First-principles data

* atomic O on the Si/Ti-terminated C54-TiSi2(131) surface, axes a < b < c, the most weakly bound atom of an adsorbed layer of 9.5 O atoms/nm² (7 per cell), with the others left on the surface, most stable site: rev-vdW-DF2 height of O relative to the top atomic plane of the clean surface 1.30 Å, nearest-neighbor O–Si distance 1.67 Å, nearest-neighbor O–Ti distance 1.88 Å, nearest-neighbor O–O distance between this atom and the rest of the layer 2.83 Å, atoms-in-molecules (AIM) charge of oxygen -1.33 e